Simulation summary

* LaCuS<sub>2</sub> (P2<sub>1</sub>/c, #14), V<sub>S</sub>, site 4e at 0.42 0.12 0.72: HSE (remark: further charges may be stable) (+2/0) CTL above the VBM 1.25 eV, (+2/0) CTL below the CBM 0.95 eV, (0/-1) CTL above the VBM 1.95 eV, (0/-1) CTL below the CBM 0.25 eV, (-1/-2) CTL above the VBM 2.11 eV, (-1/-2) CTL below the CBM 0.08 eV